Crystal, Symmetry, Case, Method, Result
tetragonal CsAuBr3 perovskite, I4/mmm, -1.6% biaxial strain in the (001) plane, MACE-MPA-0+D3(BJ) (machine-learned potential), strain energy 2.293 meV atom⁻¹; average of the two in-plane principal stresses (tension taken as positive) -0.709 GPa
In2Al3N3P2, R3m, "+3% [0001] uniaxial strain, lateral dimensions fixed", PET-OMAD-S (machine-learned potential), strain energy 10.68 meV atom⁻¹; uniaxial stress (tension positive) 6.927 GPa
GeSb2Te4, R3m, applied [1-100]–[0001] shear of +1.5%, DFT (LDA), strain energy 0.421 meV atom⁻¹; shear component of the stress tensor 0.310 GPa
Sc4Pd2AgIn, R-3m, "(11-20)-plane biaxial strain: +1%, cell clamped out of plane", PET-OMat-S (machine-learned potential), strain energy 2.289 meV atom⁻¹; average of the two in-plane principal stresses (tension taken as positive) 1.815 GPa
CuBS2, P21, uniaxial strain ε = +1.5% along [001], DFT (r2SCAN), strain energy 1.156 meV atom⁻¹; uniaxial stress (tension positive) 1.752 GPa
Ca2Nb2O7, C2/m, (001) in-plane biaxial strain of -1%, DFT (r2SCAN), strain energy 1.397 meV atom⁻¹; average of the two in-plane principal stresses (tension taken as positive) -1.265 GPa
Cr3Fe, Cmcm, (001) in-plane biaxial strain of -1.6%, PET-OMat-S (machine-learned potential), strain energy 6.719 meV atom⁻¹; average of the two in-plane principal stresses (tension taken as positive) -6.054 GPa
Sb2Te3, P-3m1, uniaxial strain ε = +2% along [1-100], SCAN+rVV10, strain energy 2.339 meV atom⁻¹; uniaxial stress (tension positive) 1.119 GPa
Ni3HgAlGa, Pmmm, (001) in-plane biaxial strain of +1%, MACE-MPA-0 (machine-learned potential), strain energy 1.002 meV atom⁻¹; average of the two in-plane principal stresses (tension taken as positive) 1.186 GPa
AgAuGa2Se4, I-4, "+2.25% uniaxial strain along [100], other dimensions held", SG4, strain energy 2.851 meV atom⁻¹; uniaxial stress (tension positive) 1.781 GPa
Ag2CdGeSe3Te, Cm, "+1% [100] uniaxial strain, lateral dimensions fixed", MACE-MPA-0+D3(BJ) (machine-learned potential), strain energy 0.534 meV atom⁻¹; uniaxial stress (tension positive) 0.620 GPa
Ga2Al4P3As3, Pm, -1% biaxial strain in the (001) plane, GFN1-xTB (tight binding), strain energy 1.979 meV atom⁻¹; average of the two in-plane principal stresses (tension taken as positive) -1.478 GPa
Ta2Co, I4/mcm, +1% biaxial strain in the (110) plane, EAM (force field), strain energy 2.418 meV atom⁻¹; average of the two in-plane principal stresses (tension taken as positive) 2.444 GPa
Ca2AsI, P3m1, applied [0001]–[1-100] shear of +1.12%, DFT-PBEsol, strain energy -0.025 meV atom⁻¹; shear component of the stress tensor -0.021 GPa
CO2-III, Cmce, (010) in-plane biaxial strain of +2.25%, PBEsol+D3, strain energy 0.800 meV atom⁻¹; average of the two in-plane principal stresses (tension taken as positive) 0.407 GPa
Na4CdAs2, R-3m, (0001) in-plane biaxial strain of +2.4%, SevenNet-0 (machine-learned potential), strain energy 3.244 meV atom⁻¹; average of the two in-plane principal stresses (tension taken as positive) 0.719 GPa
Ni, Fm-3m, uniaxial strain ε = -1.5% along [111], MACE-MPA-0 (machine-learned potential), strain energy 2.647 meV atom⁻¹; uniaxial stress (tension positive) -5.204 GPa
Lu2Cr2C3, C2/m, -0.8% biaxial strain in the (100) plane, DFT-PBEsol, strain energy 1.188 meV atom⁻¹; average of the two in-plane principal stresses (tension taken as positive) -1.971 GPa
Ba3GeO, Pnma, applied [001]–[100] shear of +1.2%, DFT-PBEsol, strain energy 0.292 meV atom⁻¹; shear component of the stress tensor 0.265 GPa
NaLaTi2O6, P4/mmm, (100) in-plane biaxial strain of -1%, DFT-PBEsol, strain energy 3.220 meV atom⁻¹; average of the two in-plane principal stresses (tension taken as positive) -4.255 GPa
tetragonal PdS, -, uniaxial strain ε = -1.2% along [100], DFT-PBEsol, strain energy 0.710 meV atom⁻¹; uniaxial stress (tension positive) -1.099 GPa
ordered Sn0.2Ge0.8Se, C2/m, uniaxial strain ε = +1% along [100], DFT-PBEsol, strain energy 0.492 meV atom⁻¹; uniaxial stress (tension positive) 0.742 GPa
Ti3Sn, Pm-3m, (110) in-plane biaxial strain of -1.2%, PET-OMat-S (machine-learned potential), strain energy 3.086 meV atom⁻¹; average of the two in-plane principal stresses (tension taken as positive) -2.417 GPa
NiAs-type AlAs, -, uniaxial strain ε = +1% along [0001], MACE-MPA-0 (machine-learned potential), strain energy 0.637 meV atom⁻¹; uniaxial stress (tension positive) 1.111 GPa